DFT results

We ran r²SCAN on Mg2ZnS3 (Cmc2_1) and found that its shear modulus μ is 24 GPa and its Young's modulus of elasticity is 65 GPa.
When Zr2Fe3Ir (P6_3/mmc) is calculated with r²SCAN, the theoretical density is 9.87 g/cm³, the energy above the lowest-energy combination of other phases is 25 meV/atom, the atomisation energy per atom is 5.82 eV per atom and the D(E_F) is 0.64 per eV per atom.